Simulation summary

clean (0001) surface of ruthenium, tricarbonyl(trimethylenemethane)ruthenium adsorbed on a full inhibitor layer of butylamine (bound by BuNH2 → C4H10N* + ½ H2; 2.5 per nm²), less one molecule per cell,, in-plane cell area 1.57 nm², pressure of the gas 10 Pa | transition-state theory on rev-vdW-DF2//r2SCAN+rVV10 (remark: not checked against measurements; with estimated vibrations) | log10 θ<sub>eq</sub> of the intact molecule at 250 °C, neglecting reactions 0.0